Calculations on CoCu (P4/nmm) with PET-OMat-S (machine-learned potential) yield a GH of 68.38 GPa, a VRH-averaged elastic modulus E of 179.9 GPa, a second-order elastic constant C11 of 276.6 GPa, a second-order elastic constant C12 of 75.69 GPa, a second-order elastic constant C13 of 137.7 GPa and a second-order elastic constant C33 of 204.9 GPa.